DFT results

Q: What does DFT (LDA) give for Pca2₁ Hf0.5Zr0.5O2 with 6.25% Ce on the cation sites ((111) film, εxx = εyy = -1%, single SQS cell (Hf15Zr15Ce2O64)) (remark: not checked against measurements)?
A: The mean static permittivity (at fixed strain) is 23.5, the static permittivity normal to the film (at fixed strain) is 24.2, the mean optical permittivity is 5.50, the static permittivity along the long axis a (at fixed strain) is 20.6, the static permittivity along b (at fixed strain) is 25.4 and the static permittivity along the polar axis c (at fixed strain) is 24.5.

Task: estimate the DFT-PBEsol result for Pca2₁ Hf0.5Zr0.5O2 with 3.12% Mg on cation sites, compensated by vacancies on 1.56% of O sites ((001) film, εxx = εyy = +2%, single SQS cell (Zr16Hf15MgO63)) (remark: not checked against measurements).
Answer: mean static permittivity (at fixed strain) 26.6, static permittivity normal to the film (at fixed strain) 27.2, mean optical permittivity 5.24, static permittivity along the long axis a (at fixed strain) 22.3, static permittivity along b (at fixed strain) 30.2 and static permittivity along the polar axis c (at fixed strain) 27.2

Q: What does DFT (LDA) give for Pca2₁ HfO2 with 6.25% Lu on cation sites, compensated by vacancies on 1.56% of O sites ((001) film, εxx = εyy = 0%, single SQS cell (Hf30Lu2O63)) (remark: not checked against measurements)?
A: The mean static permittivity (at fixed strain) is 20.9, the static permittivity normal to the film (at fixed strain) is 21.2, the mean optical permittivity is 5.10, the static permittivity along the long axis a (at fixed strain) is 18.7, the static permittivity along b (at fixed strain) is 22.7 and the static permittivity along the polar axis c (at fixed strain) is 21.2.

Q: What does DFT-r2SCAN give for tetragonal P42/nmc Hf0.5Zr0.5O2 with Er substituting 6.25% of the cation sites and charge-compensating vacancies on 1.56% of the O sites (epitaxially strained to the (111) plane of the polar phase at 0% biaxial strain, in its own lowest-energy orientation, single Hf15Zr15Er2O63 SQS) (remark: the same calculation in r2SCAN+rVV10 missed its lab check)?
A: The mean static permittivity (at fixed strain) is 45.8, the static permittivity normal to the film (at fixed strain, with its fourfold axis at about 55° to the film's normal) is 42.8, the lowest principal static permittivity (at fixed strain) is 20.2, the middle principal static permittivity (at fixed strain) is 56.6 and the highest principal static permittivity (at fixed strain) is 60.6.

Task: estimate the DFT (LDA) result for Sn-doped monoclinic Hf0.5Zr0.5O2 (P21/c) with 6.25% of cation sites doped and uncompensated O vacancies on 3.12% of O sites (zero pressure, one Hf15Zr15Sn2O62 SQS) (remark: not checked against measurements).
Answer: mean static permittivity (at fixed strain) 20.3, mean optical permittivity 5.39, lowest principal static permittivity (at fixed strain) 16.7, middle principal static permittivity (at fixed strain) 21.1 and highest principal static permittivity (at fixed strain) 23.2

Task: estimate the DFT-PBEsol result for tetragonal (P42/nmc) ZrO2 (clamped to the polar phase's (101) plane at +1% biaxial strain, in its own lowest orientation) (remark: the same calculation in r2SCAN+rVV10 missed its lab check).
Answer: mean static permittivity (at fixed strain) 53.2, static permittivity normal to the film (at fixed strain, with its fourfold axis at about 45° to the film's normal) 43.0, lowest principal static permittivity (at fixed strain) 19.1, middle principal static permittivity (at fixed strain) 68.7 and highest principal static permittivity (at fixed strain) 71.9

Task: estimate the DFT (LDA) result for Sr-doped monoclinic ZrO2 (P21/c) with Sr on 6.25% of cation sites and charge-compensating vacancies on 3.12% of O sites (epitaxially strained to the (111) plane of the polar phase at +2% biaxial strain, in its own lowest-energy orientation, single Zr30Sr2O62 SQS) (remark: not checked against measurements).
Answer: mean static permittivity (at fixed strain) 20.6, static permittivity normal to the film (at fixed strain, with its long axis at about 55° to the film's normal, its twofold axis at about 55° to the film's normal and the normal within its obtuse angle) 20.8, mean optical permittivity 5.31, lowest principal static permittivity (at fixed strain) 17.9, middle principal static permittivity (at fixed strain) 21.4 and highest principal static permittivity (at fixed strain) 22.5

Task: estimate the DFT-PBEsol result for a (001) superlattice of anatase TiO2 and SiO2 (1 and 1 cation planes in turn, stress-free, space group I-4m2, the ideal anatase cell's axes a ≤ b, single domain at 0 K and fixed strain) (remark: the same calculation in r2SCAN+rVV10 missed its lab check).
Answer: mean static permittivity 14.6, static permittivity normal to the layers 11.9, static permittivity along a 15.9, static permittivity along b 15.9 and static permittivity along c 11.9

Task: estimate the r2SCAN+rVV10 result for polar orthorhombic (Pca21) HfO2 with Ca on 9.38% of the cation sites and compensating vacancies on 4.69% of the O sites (stress-free, one quasi-random Hf29Ca3O61 cell) (remark: the polar phase is strongly distorted; a more distorted form of the stress-free polar phase is lower; linear only in small fields).
Answer: mean static permittivity (at fixed strain) 24.8, static permittivity along the long axis a (at fixed strain) 20.4, static permittivity along b (at fixed strain) 23.0 and static permittivity along the polar axis c (at fixed strain) 31.0

Q: What does r2SCAN+rVV10 give for Ni-doped monoclinic ZrO2 (P21/c) with Ni on 3.12% of cation sites and charge-compensating vacancies on 1.56% of O sites (zero pressure, one Zr31NiO63 SQS)?
A: The mean static permittivity (at fixed strain) is 19.4, the lowest principal static permittivity (at fixed strain) is 16.2, the middle principal static permittivity (at fixed strain) is 20.3 and the highest principal static permittivity (at fixed strain) is 21.7.

Task: estimate the DFT-PBEsol result for tetragonal P42/nmc Hf0.5Zr0.5O2 with Ga substituting 6.25% of the cation sites and charge-compensating vacancies on 1.56% of the O sites (epitaxially strained to the (001) plane of the polar phase at -3% biaxial strain, in its own lowest-energy orientation, single Hf15Zr15Ga2O63 SQS) (remark: the same calculation in r2SCAN+rVV10 missed its lab check).
Answer: mean static permittivity (at fixed strain) 44.4, static permittivity normal to the film (at fixed strain, with its fourfold axis along the film's normal) 18.9, lowest principal static permittivity (at fixed strain) 18.9, middle principal static permittivity (at fixed strain) 47.1 and highest principal static permittivity (at fixed strain) 67.1

Task: estimate the r2SCAN+rVV10 result for the polar orthorhombic Pca2_1 phase of HfO2 with 12.5% of its cations replaced by Al clustered on neighbouring sites and 3.12% of its O sites vacant for charge compensation (Hf28Al4O62 supercell, cell shape and volume relaxed to zero stress).
Answer: mean static permittivity (at fixed strain) 19.9, static permittivity along the long axis a (at fixed strain) 17.3, static permittivity along b (at fixed strain) 21.2 and static permittivity along the polar axis c (at fixed strain) 21.3

Task: estimate the DFT (LDA) result for monoclinic (P21/c) HfO2 with Y on 3.12% of the cation sites, Sc on 3.12% of the cation sites and compensating vacancies on 1.56% of the O sites (stress-free, one quasi-random Hf30YScO63 cell).
Answer: mean static permittivity (at fixed strain) 17.2, lowest principal static permittivity (at fixed strain) 14.3, middle principal static permittivity (at fixed strain) 17.9 and highest principal static permittivity (at fixed strain) 19.4

Task: estimate the r2SCAN+rVV10 result for ZrO2 in the polar orthorhombic Pca2_1 structure with Ce replacing 6.25% of the cations, the dopants filling adjacent (001) cation planes of the polar phase in turn (Zr30Ce2O64 supercell, cell shape and volume relaxed to zero stress).
Answer: mean static permittivity (at fixed strain) 26.6, static permittivity along the long axis a (at fixed strain) 22.4, static permittivity along b (at fixed strain) 27.9 and static permittivity along the polar axis c (at fixed strain) 29.5

Task: estimate the r2SCAN+rVV10 with PBEsol's Born charges and ε∞ result for KNbO3 perovskite ((001) thin film, 0% in-plane biaxial strain, R3m, pseudocubic setting with a ≤ b, single domain, clamped cell, 0 K) (remark: this method missed its lab check; the cell is polar, so this may be a frozen ferroelectric's response).
Answer: mean static permittivity 42.3, static permittivity normal to the film 41.8, static permittivity along a 42.5, static permittivity along b 42.5 and static permittivity along c 41.8

Task: estimate the r2SCAN+rVV10 with PBEsol's Born charges and ε∞ result for rutile TiO2 with 1 Ti replaced by Zn and 1 oxygen vacancy in a supercell of 12 formula units (lowest arrangement found, stress-free, space group Pm, the ideal rutile cell's axes a ≤ b, single domain at 0 K and fixed strain) (remark: this method missed its lab check; a very soft mode makes the permittivity uncertain along one axis; the cell is polar, so this may be a frozen ferroelectric's response; undoped rutile TiO2 comes out much too soft).
Answer: mean static permittivity 178, static permittivity along a 109, static permittivity along b 109 and static permittivity along c 316

Task: estimate the r2SCAN+rVV10 result for Pca2₁ ZrO2 with 6.25% Gd on cation sites, compensated by vacancies on 1.56% of O sites ((111) film, εxx = εyy = 0%, single SQS cell (Zr30Gd2O63)) (remark: not checked against measurements).
Answer: mean static permittivity (at fixed strain) 26.7, static permittivity normal to the film (at fixed strain) 25.9, mean optical permittivity 4.98, static permittivity along the long axis a (at fixed strain) 21.3, static permittivity along b (at fixed strain) 27.1 and static permittivity along the polar axis c (at fixed strain) 31.7

Q: What does DFT (LDA) give for a perovskite SrTiO3 supercell of 8 formula units with 1 Ti replaced by Y and another 1 by Ta (lowest-energy configuration found, zero stress, space group P1, pseudocubic axes a ≤ b ≤ c, single-domain response at 0 K and constant strain) (remark: the same calculation in r2SCAN+rVV10 missed its lab check; the cell is polar, so this may be a frozen ferroelectric's response; omits the quantum motion that keeps real SrTiO3 non-polar)?
A: The mean static permittivity is 68.3, the static permittivity along a is 80.7, the static permittivity along b is 77.5 and the static permittivity along c is 46.6.

Task: estimate the DFT-PBEsol result for tetragonal (P42/nmc) ZrO2 with Nd on 12.5% of the cation sites and compensating vacancies on 3.12% of the O sites (stress-free, one quasi-random Zr28Nd4O62 cell) (remark: the same calculation in r2SCAN+rVV10 missed its lab check).
Answer: mean static permittivity (at fixed strain) 36.6, lowest principal static permittivity (at fixed strain) 27.2, middle principal static permittivity (at fixed strain) 36.2 and highest principal static permittivity (at fixed strain) 46.4

Q: What does DFT (LDA) give for HfO2 with the monoclinic P21/c structure and dual cation substitution by La (6.25%) and Nb (6.25%) (zero pressure, one Hf28La2Nb2O64 SQS)?
A: The mean static permittivity (at fixed strain) is 19.2, the lowest principal static permittivity (at fixed strain) is 15.4, the middle principal static permittivity (at fixed strain) is 20.1 and the highest principal static permittivity (at fixed strain) is 22.1.

Q: What does r2SCAN+rVV10 give for polar orthorhombic (Pca21) ZrO2 with Ge on 6.25% of the cation sites ((111) film at +2% biaxial strain, one quasi-random Zr30Ge2O64 cell) (remark: not checked against measurements; the polar phase is strongly distorted)?
A: The mean static permittivity (at fixed strain) is 30.7, the static permittivity normal to the film (at fixed strain) is 32.1, the mean optical permittivity is 4.97, the static permittivity along the long axis a (at fixed strain) is 20.5, the static permittivity along b (at fixed strain) is 33.3 and the static permittivity along the polar axis c (at fixed strain) is 38.5.

Task: estimate the DFT-PBEsol result for tetragonal (P42/nmc) Hf0.5Zr0.5O2 with Er on 6.25% of the cation sites and compensating vacancies on 1.56% of the O sites (stress-free, one quasi-random Hf15Zr15Er2O63 cell) (remark: the same calculation in r2SCAN+rVV10 missed its lab check).
Answer: mean static permittivity (at fixed strain) 49.3, lowest principal static permittivity (at fixed strain) 22.0, middle principal static permittivity (at fixed strain) 57.2 and highest principal static permittivity (at fixed strain) 68.7

Q: What does DFT (LDA) give for tetragonal P42/nmc ZrO2 with Ga substituting 12.5% of the cation sites and charge-compensating vacancies on 3.12% of the O sites (epitaxially strained to the (001) plane of the polar phase at 0% biaxial strain, in its own lowest-energy orientation, single Zr28Ga4O62 SQS) (remark: the same calculation in r2SCAN+rVV10 missed its lab check; the tetragonal cell is distorted, and is tetragonal only on average)?
A: The mean static permittivity (at fixed strain) is 31.4, the static permittivity normal to the film (at fixed strain, with its fourfold axis in the film's plane) is 33.9, the lowest principal static permittivity (at fixed strain) is 24.2, the middle principal static permittivity (at fixed strain) is 33.2 and the highest principal static permittivity (at fixed strain) is 36.8.

Q: What does r2SCAN+rVV10 with PBEsol's Born charges and ε∞ give for a rutile TiO2 supercell (8 formula units) with 1 Zr substituting for Ti ((101) epi layer, fully strained to SnO2, sp. gr. P1, ideal rutile a, b, c axes, single domain at 0 K, fixed-strain boundary conditions) (remark: this method missed its lab check; for one orientation of the dopants; the cell is polar, so this may be a frozen ferroelectric's response; undoped rutile TiO2 comes out much too soft)?
A: The mean static permittivity is 148, the static permittivity normal to the film is 147, the static permittivity along a is 106, the static permittivity along b is 152 and the static permittivity along c is 187.

Task: estimate the DFT-HSE06 result for tetragonal (P42/nmc) Hf0.5Zr0.5O2 with Gd on 6.25% of the cation sites and F on 3.12% of the anion sites (stress-free, one quasi-random Hf15Zr15Gd2O62F2 cell) (remark: the same calculation in r2SCAN+rVV10 missed its lab check; the tetragonal cell is distorted, and is tetragonal only on average).
Answer: mean static permittivity (at fixed strain) 34.9, lowest principal static permittivity (at fixed strain) 20.1, middle principal static permittivity (at fixed strain) 34.4 and highest principal static permittivity (at fixed strain) 50.1

Q: What does DFT-PBEsol give for baddeleyite-type (P21/c) HfO2 with 3.12% of O sites left empty and no charge compensation of the vacancies (clamping: polar-phase (001) plane at -2% biaxial strain, orientation: lowest in energy for this phase, cell: Hf32O62) (remark: not checked against measurements)?
A: The mean static permittivity (at fixed strain) is 17.8, the static permittivity normal to the film (at fixed strain, with its long axis along the film's normal and its twofold axis in the film's plane) is 15.1, the mean optical permittivity is 5.53, the lowest principal static permittivity (at fixed strain) is 14.8, the middle principal static permittivity (at fixed strain) is 18.8 and the highest principal static permittivity (at fixed strain) is 19.8.

Task: estimate the r2SCAN+rVV10 result for monoclinic (P21/c) Hf0.5Zr0.5O2 with Si on 6.25% of the cation sites (clamped to the polar phase's (111) plane at -1% biaxial strain, in its own lowest orientation, one quasi-random Hf15Zr15Si2O64 cell) (remark: not checked against measurements; the monoclinic phase is strongly distorted).
Answer: mean static permittivity (at fixed strain) 23.7, static permittivity normal to the film (at fixed strain, with its long axis at about 55° to the film's normal, its twofold axis at about 55° to the film's normal and the normal within its acute angle) 20.9, mean optical permittivity 4.64, lowest principal static permittivity (at fixed strain) 16.2, middle principal static permittivity (at fixed strain) 23.1 and highest principal static permittivity (at fixed strain) 31.7

Q: What does DFT-HSE06 give for polar orthorhombic (Pca21) ZrO2 with Er on 6.25% of the cation sites and compensating vacancies on 1.56% of the O sites (stress-free, one quasi-random Zr30Er2O63 cell)?
A: The mean static permittivity (at fixed strain) is 25.0, the static permittivity along the long axis a (at fixed strain) is 20.9, the static permittivity along b (at fixed strain) is 26.2 and the static permittivity along the polar axis c (at fixed strain) is 27.8.

Task: estimate the DFT (LDA) result for Ca3Ti2O7 (Ruddlesden-Popper) ((001) film at 0% biaxial strain, space group Cmc21, the ideal Ruddlesden-Popper cell's axes a ≤ b, single domain at 0 K and fixed strain) (remark: the same calculation in r2SCAN+rVV10 missed its lab check; the cell is polar, so this may be a frozen ferroelectric's response).
Answer: mean static permittivity 61.3, static permittivity normal to the film 24.7, static permittivity along a 79.6, static permittivity along b 79.6 and static permittivity along c 24.7

Q: What does DFT (LDA) give for tetragonal P42/nmc HfO2 with In substituting 6.25% of the cation sites and charge-compensating vacancies on 1.56% of the O sites (epitaxially strained to the (001) plane of the polar phase at 0% biaxial strain, in its own lowest-energy orientation, single Hf30In2O63 SQS) (remark: the same calculation in r2SCAN+rVV10 missed its lab check; the tetragonal cell is distorted, and is tetragonal only on average)?
A: The mean static permittivity (at fixed strain) is 29.6, the static permittivity normal to the film (at fixed strain, with its fourfold axis in the film's plane) is 34.5, the lowest principal static permittivity (at fixed strain) is 19.9, the middle principal static permittivity (at fixed strain) is 33.9 and the highest principal static permittivity (at fixed strain) is 35.2.

Task: estimate the DFT-PBEsol result for SrTiO3 perovskite (2 Nb_Ti + 1 Sr vacancy per 4 f.u.) (lowest-energy configuration found, zero stress, space group C2, pseudocubic axes a ≤ b ≤ c, single-domain response at 0 K and constant strain) (remark: the same calculation in r2SCAN+rVV10 missed its lab check; a very soft mode makes the permittivity uncertain along one axis; the cell is polar, so this may be a frozen ferroelectric's response; omits the quantum motion that keeps real SrTiO3 non-polar).
Answer: mean static permittivity 316, static permittivity along a 730, static permittivity along b 149 and static permittivity along c 70.6

Q: What does r2SCAN+rVV10 give for monoclinic HfO2, space group P21/c, with Si substituted on 6.25% of the cation sublattice (epitaxially strained to the (111) plane of the polar phase at -3% biaxial strain, in its own lowest-energy orientation, single Hf30Si2O64 SQS) (remark: not checked against measurements; the monoclinic phase is strongly distorted)?
A: The mean static permittivity (at fixed strain) is 19.7, the static permittivity normal to the film (at fixed strain, with its long axis at about 55° to the film's normal, its twofold axis at about 55° to the film's normal and the normal within its acute angle) is 18.4, the mean optical permittivity is 4.51, the lowest principal static permittivity (at fixed strain) is 14.7, the middle principal static permittivity (at fixed strain) is 19.3 and the highest principal static permittivity (at fixed strain) is 25.2.